DFT results

Calculations on In2Al2PSb3 in Cm, #8 with PET-MAD-S 1.6 (machine-learned potential) yield a Debye temperature from elastic constants of 246.3 K. With r²SCAN, we obtain for the (100) face of TaRhNiCu in I-4m2, #119 (7.6 Å thick film) a mean nearest-neighbor separation of 2.560 angstrom, a vertical distance between the film's topmost and bottommost nuclei of 5.863 angstrom and a shortest interatomic distance of 2.491 angstrom. With rev-vdW-DF2, we obtain for V2TaNb2C5 in C2/m a mean density of states in a window of roughly ±0.2 eV centred on E_F of 0.359 states/eV per atom. With r²SCAN, we obtain for Ti substituting for Pt (next to 6 Te) in mitrofanovite Pt3Te4 in R-3m (1 in 12) a mean density of states in a window of roughly ±0.4 eV centred on E_F of 0.412 states/eV per atom, a spin polarization P close to the Fermi level of 7.03 %, a net spin magnetic moment per cell of 0.247 μ_B and a largest single-site spin moment (m_max) of 0.256 μ_B. With LDA, we obtain for CoNi3Au2Cu2N2 in Fmmm, #69 a computed VBM–CBM gap of 0.00 eV. Calculations on the (100) face of Ni6SnTeSe in I4mm, #107 (7.4 Å thick film) with HSE06 yield a mean density of states in a window of roughly ±0.2 eV centred on E_F of 0.442 states/eV per atom. Calculations on Ca2TiPd3Sb4 in P-4m2, #115 with PBEsol yield a mean density of states in a window of roughly ±0.4 eV centred on E_F of 0.487 states/eV per atom, a spin polarization P close to the Fermi level of 6.68 % and a largest single-site spin moment (m_max) of 0.210 μ_B. Calculations on the (111) surface of Mg3Ga in Pm-3m (12.4 Å film) with HISS (remark: doubtful) yield a mean density of states in a window of roughly ±0.2 eV centred on E_F of 0.320 states/eV per atom. With PBEsol, we obtain for the (11-20) face of FrScSe2 in P63/mmc, #194 (8.0 Å thick film) an E_vac − E_CBM of 2.36 eV. Calculations on C at the N position (site 2 of 2) in Ga7N2P3As2 in P1, #1 (1/4 substitution) with HSE06 yield a computed max. energy gap near E_F of 0.472 eV and a computed E_gap (HOMO-LUMO) of 0.000 eV. Calculations on SrYO4 in C2/m with r²SCAN yield a mean density of states in a window of roughly ±0.4 eV centred on E_F of 0.747 states/eV per atom and a frequency of the highest optical mode at Γ in the computed cell of 1034 1/cm. With BEEF-vdW, we obtain for the (10-10) surface of Hf5In in P-62m (18.8 Å film) a mean density of states in a window of roughly ±0.2 eV centred on E_F of 0.982 states/eV per atom. With HSE06, we obtain for an isolated sheet of Ti2ZrMoSe8 in C2/m, #12 (2 layers thick) a magnetic moment per atom of 0.18 μB/atom. With MACE-MPA-0 (machine-learned potential), we obtain for CoCu in P4/nmm, #129 a ΔH_f of 0.11 eV per atom. With PBEsol, we obtain for the (100) face of GeSc2Te4 in I-4m2, #119 (5.9 Å thick film) an ionization energy of 4.94 eV. With HSE06, we obtain for a neutral vacant Pd site (4-fold site) in Pd2P in P31m, #157 (supercell of 27 atoms, under phosphorus-rich conditions) (remark: doubtful: it includes the strain energy of another functional's geometry) a formation enthalpy of 0.25 eV. Calculations on Cs3IrF6 in C2/m, #12 with SevenNet-l3i5 (machine-learned potential) yield a volume per atom of 22.3 Å³/atom. With r²SCAN, we obtain for Gd at the Y position (4-fold site) in Y3Si2 in P4/mbm, #127 (1/18 substitution) a mean density of states in a window of roughly ±0.4 eV centred on E_F of 0.681 states/eV per atom, a spin polarization P close to the Fermi level of 12.04 %, a net spin magnetic moment per cell of 11.55 μ_B and a largest single-site spin moment (m_max) of 7.047 μ_B. With r²SCAN+D3(BJ)+SOC, we obtain for the (11-20) surface of CaPtP in P-6m2 (4.0 Å film) a WF of 3.97 eV. Calculations on a neutral Se vacancy (next to 1 Sn and 2 Ti) in a sheet of ZrTi2SnSe8 (24-atom cell) with r²SCAN (remark: doubtful) yield an E_vac − E_CBM of 5.30 eV. With HSE12s, we obtain for Hf6VBi2 in P31m, #157 a mean density of states in a window of roughly ±0.4 eV centred on E_F of 0.614 states/eV per atom. With r²SCAN+rVV10, we obtain for the (110) face of Ti2RuNiSb2 in I-42d, #122 (4.2 Å thick film) a surface energy of 1.82 J/m². With r²SCAN-L, we obtain for C substituting for B in Mg2B in C2/m (1 in 18) (remark: doubtful: it includes the strain energy of another functional's geometry) a substitution energy E_sub of 0.67 eV. Calculations on the (001) face of Cu4MnSe4 in I-42m, #121 (22.2 Å thick film) with HSE06 (remark: doubtful: this k-mesh is coarse for a metal) yield a WF of 4.73 eV. Calculations on Ge substituting for In in La6In2NF in Fm-3m (1 in 8) with r²SCAN yield a lattice parameter a of 10.23 angstrom, an average distance from the impurity site to the 12 nearest atoms of 3.559 angstrom and a relative change in volume per atom of -1.025 %. Calculations on a neutral vacant Ge site (site 7 of 10) in SnGe5 in P3m1, #156 (supercell of 48 atoms, under tin-rich conditions) with SevenNet-0 (machine-learned potential) yield a formation enthalpy of 1.28 eV. Calculations on Ge at the In position (site 2 of 2) in In3AlAs2Sb2 in Amm2, #38 (1/12 substitution) with HSE06 yield a computed E_gap (HOMO-LUMO) of 0.000 eV. With SG4, we obtain for Ba at the La position in lanthanum pentaphosphide in P21/m, #11 (dopant: Ba, 16.7%) (remark: doubtful: this method may have relaxed the cell to another structure than the given one) a computed E_gap (HOMO-LUMO) of 0.000 eV. Calculations on a neutral Ca vacancy (next to 2 Ba, 6 Ca and 4 Sr) in Ba3Sr3Ca8 in P-1 (28-atom cell, from the pure elements) with HSE06 (remark: doubtful: it includes the strain energy of another functional's geometry) yield a formation enthalpy of 1.02 eV. Calculations on a neutral H interstitial in LaGaSe2 in Pmn21 (32-atom cell, from the pure elements) with rev-vdW-DF2 (remark: doubtful: it includes the strain energy of another functional's geometry) yield a formation enthalpy of 1.14 eV. With PBEsol, we obtain for the (11-20) face of Cu3Sn in P63/mmc, #194 (8.2 Å thick film) a mean density of states in a window of roughly ±0.2 eV centred on E_F of 0.417 states/eV per atom. Calculations on Li substituting for Mg in MgAg2TeSe4 in Imma (1 in 4) with r²SCAN yield a mean density of states in a window of roughly ±0.4 eV centred on E_F of 0.336 states/eV per atom.